{"formula": "adsorption system of SiH2Br2 on hydroxylated Al2O3(0001) (α phase), 15.3 bridging OH nm^-2", "case": "undissociated, 0.73 molecules/nm²", "xc": "HSE06-D3//r²SCAN+rVV10", "remark": "not checked against measurements", "adsorption energy (negative if bound) [eV]": -0.90}
{"formula": "SiH2I2 adsorbed on Si(100)-(2×1), with one F on each dimer atom", "case": "coverage 0.85 per nm², intact", "xc": "ωB97M-V//r²SCAN+rVV10", "remark": "not checked against measurements; at best metastable, as a reacted form is lower in r2SCAN+rVV10", "adsorption energy (negative if bound) [eV]": -0.44}